First-principles data

When an O vacancy in amorphous In2O3 (in cells of 150 atoms) (avg. over sites) is calculated with hybrid DFT (HSE06) (remark: a learned potential made the glass; not checked against measurements; the RPA puts such levels lower in energy; only 11 of 24 sites gave a value; leaves out sites that trap nothing, so probably too deep for the whole film; some of its traps are shallow in r2SCAN, and may ionise in a larger cell), the thermodynamic +2/0 transition level measured down from the CBM, both charges on a single site is -0.76 eV.
When Cu on Si's site at the C core of the Frank partial of vacancy type in SiC (space group P63mc) (4H polytype, Burgers vector 1/4[0001], line along ⟨11-20⟩, fault plane (0001), lowest core structure found, one defect per 12.3 Å of line) is calculated with DFT (r2SCAN), the shortest bond length of Cu at the dislocation core in the -1 charge state is 2.02 Å, the net atomic charge of Cu at the dislocation core from Löwdin population analysis, charge state -1 is 1.01 e, the core-centre distance of the minimum-energy site, charge -1 is 0.8 Å and the excess Voronoi cell volume in the defect-free core at its preferred segregation site (charge state -1) is -1.9 %.
When Fe (space group Im-3m) (in shear on (110) along [001], other stresses relaxed) is calculated with DFT (PBEsol), the strain perpendicular to the slip plane at a shear strain of 1.4% is 0.0 %, the strain perpendicular to the slip plane at a shear strain of 3.5% is 0.3 %, the strain perpendicular to the slip plane at a shear strain of 7% is 1.0 %, the strain perpendicular to the slip plane at a shear strain of 10.5% is 2.2 %, the strain perpendicular to the slip plane at a shear strain of 14% is 3.7 % and the strain perpendicular to the slip plane at a shear strain of 17.5% is 5.1 %.
When Al on Zr's site next to W on Hf's site in HfZrO4 (space group Pc) (polar orthorhombic phase, Hf and Zr in alternate (001) planes, charge 0, spin 1/2, about C1 symmetry, nucleus: Zr with 7 O at 2.03 to 2.31 Å, 3.45 Å from the atom with the most spin) is calculated with DD-PBE0 on HSE06 geometries (remark: hardly checked against measurements for such a metal; the isotropic part lacks core polarization), the anisotropic component (A∥ − A$_{iso}$)/2 of the ⁹¹Zr hyperfine tensor is -0.55 MHz.
We ran BEEF-vdW on rev-vdW-DF2 geometries on an ordered monolayer of the phosphonic acid C12H24F3O3P (R-PO(OH)2 → RPO3H* + H*, R = 12,12,12-trifluorododecyl, H* on a surface anion) on bare anatase TiO2(101) (3.88 molecules per nm², 3 per cell) (remark: this kind of calculation missed its lab check; such changes were mostly too negative; protons moved, so the layer isn't quite the equation's product) and found that its vacuum level shift ΔE$_{vac}$ on coating, excluding band bending is -0.35 eV.
We ran PBE0-D3(BJ)/SMD//B3LYP-D4 on OH⁻-mediated Si–N bond breaking in the SiF$_{3}$-N(SiH$_{3}$)$_{2}$ cluster model of silicon nitride in water (no further explicit waters, etchant at 1 mol/L, associative path) (remark: this method missed its lab check; with so few waters the separated reactants lie too high, so the etchant seems too reactive) and found that its Gibbs energy change ΔG for forming the prereaction complex from the separated reactants at 25 °C is 16.9 kJ/mol, its free energy ΔG of the reaction intermediate referenced to infinitely separated reactants (adduct, 25 °C) is -131.9 kJ/mol, its ΔG$_{TS2}$ (Si-N breaking + H transfer, T = 25 °C, relative to the free reactants) is -40.3 kJ/mol and its relative free energy of the product complex (PC) at 25 °C, with the sum of the isolated reactants set to zero is -112.8 kJ/mol.
We ran DFT (r2SCAN) on a gallium-site vacancy neighboring aluminum on the gallium site in InGaZnO$_{4}$ (IGZO) (space group #10) (ordered cation arrangement, net magnetization 1 μB (q = 0), 0 μB (q = -1)) (remark: the spin is unsure; one charge is never the lowest (negative U); such values missed their lab check) and found that its reorganization energy in charge state 0, from the optimized geometry of charge state -1 is 0.69 eV, its Huang–Rhys factor on the q = 0 potential energy surface, starting from the q = -1 structure is 27, its effective harmonic phonon energy of the q = 0 potential energy curve in the 0/-1 configuration coordinate diagram is 19 meV, its reorganization energy in charge state -1, from the optimized geometry of charge state 0 is 1.36 eV, its Huang–Rhys factor on the q = -1 potential energy surface, starting from the q = 0 structure is 57 and its effective harmonic phonon energy of the q = -1 potential energy curve in the 0/-1 configuration coordinate diagram is 21 meV.
When As-substituted ZnTe (F-43m, Te-site dopant fraction 6.25%, dopant concentration 1.1×10²¹ cm⁻³) (periodic dopant array, charge state q = 0, cell fixed to the undoped r2SCAN+rVV10 lattice, no SOC) is calculated with TASK on r2SCAN geometries (remark: the same calculation in HSE06 missed its lab check), the Burstein–Moss shift ΔE$_{BM}$ (undoped host, rigid bands, same hole concentration) is 0.452 eV, the conductivity effective mass of the undoped host with the same number of holes in the rigid-band model is 0.537 m0 and the unscreened ħω_p (undoped host, rigid bands, same hole concentration) is 1.69 eV.